Calculated properties

hexagonal RbLuTe2 (space group P63/mmc) / r2SCAN meta-GGA / calculated energy gap: 1.76 eV
cubic Ca8Co (space group Fm-3m), uniaxially strained by +1.5% along [110] / GAM / volume: 37.9 Å³ per atom
Ni5ZnAl2 (space group Cmmm) / DFT (PBEsol) / reflectance at 589 nm: 63.19 % / RI at 589 nm: 2.174 / extinction coefficient at 589 nm: 3.681 / RI at 193 nm: 1.679 / extinction coefficient at 193 nm: 2.144
anatase hafnia / LDA (VWN) / calculated energy gap: 4.27 eV; vs lab value: HfO2 (monoclinic, P21/c): band gap 6.0 eV (approximate)